scalar-relativistic PBE0 gives an isolated neutral As–As atom pair (lowest electronic state found, head-on collision, by centre-of-mass energy) (remark: not checked against measurements) a distance of closest approach at 1000 eV of 0.595 Å and a distance of closest approach at 3000 eV of 0.4143 Å.

scalar-relativistic r2SCAN gives an isolated pair of neutral Li and Na atoms (lowest electronic state found, head-on collision, by centre-of-mass energy) (remark: not checked against measurements) a distance of closest approach at 1000 eV of 0.1811 Å and a distance of closest approach at 3000 eV of 0.0927 Å.

scalar-relativistic ωB97M-V predicts that the arsenic–mercury neutral-atom pair in isolation (lowest electronic state found, head-on collision, by centre-of-mass energy) (remark: not checked against measurements) has a distance of closest approach at 1000 eV of 0.690 Å and a distance of closest approach at 3000 eV of 0.508 Å.

scalar-relativistic r2SCAN predicts that an isolated pair of neutral F and Ar atoms (lowest electronic state found, head-on collision, by centre-of-mass energy) (remark: not checked against measurements) has a distance of closest approach at 1000 eV of 0.3592 Å and a distance of closest approach at 3000 eV of 0.2202 Å.

scalar-relativistic ωB97M-V gives the manganese–iodine neutral-atom pair in isolation (lowest electronic state found, head-on collision, by centre-of-mass energy) (remark: not checked against measurements) a distance of closest approach at 1 eV of 1.951 Å, a distance of closest approach at 3 eV of 1.847 Å, a distance of closest approach at 10 eV of 1.650 Å, a distance of closest approach at 30 eV of 1.414 Å, a distance of closest approach at 100 eV of 1.124 Å and a distance of closest approach at 300 eV of 0.869 Å.

scalar-relativistic CCSD(T) gives the potassium–selenium neutral-atom pair in isolation (lowest electronic state found, head-on collision, by centre-of-mass energy) (remark: not checked against measurements) a distance of closest approach at 1 eV of 2.032 Å, a distance of closest approach at 3 eV of 1.898 Å, a distance of closest approach at 10 eV of 1.641 Å, a distance of closest approach at 30 eV of 1.342 Å, a distance of closest approach at 100 eV of 1.046 Å and a distance of closest approach at 300 eV of 0.775 Å.

scalar-relativistic r2SCAN predicts that the magnesium–tellurium neutral-atom pair in isolation (lowest electronic state found, head-on collision, by centre-of-mass energy) (remark: not checked against measurements; the basis may hold a barely bound electron too tightly) has a distance of closest approach at 3000 eV of 0.3569 Å.

scalar-relativistic ωB97M-V predicts that the neon–tellurium neutral-atom pair in isolation (lowest electronic state found, head-on collision, by centre-of-mass energy) (remark: not checked against measurements) has a distance of closest approach at 1000 eV of 0.502 Å and a distance of closest approach at 3000 eV of 0.3333 Å.